1. bare Ru(0001) surface, gain peak (mostly the umbrella of CH3 bonded to N) in the infrared difference spectrum (after less before, reacting groups only, field normal to the surface, 20 cm-1 line width) of the step Ta(NMe2)5 → Ta(NMe2)4* + NMe2*, 1.0 nm² cell: r²SCAN+rVV10 (remark: such values missed their lab check in r2SCAN+rVV10; the product may have lower forms) harmonic wavenumber 1451 cm-1
2. hydroxylated (101) face of α-cristobalite SiO2 with 4.9 OH nm⁻² present as single silanols, band of the B-O stretch of O bonded to B and Si (mixed with the symmetric B-O stretch of OH bonded to B; one mode per cell) at the reacting site before the step B-O-H* + Hf(NMe2)4 → B-O-Hf(NMe2)3* + HNMe2 (earlier: BCl3 binds at O-H and loses Cl as HCl, then H2O replaces the grafted group's Cl with OH, releasing HCl (twice)), 1.6 nm² cell: PBEsol (remark: such values missed their lab check in r2SCAN+rVV10) harmonic wavenumber 1416 cm-1